Computed values

formula  functional  interface energy per unit area [J/m^2]
Zr5Si3 on Si(111), with segregated Zn  r2SCAN  0.95
Y5Si3 on GaN(000-1)  r2SCAN  0.31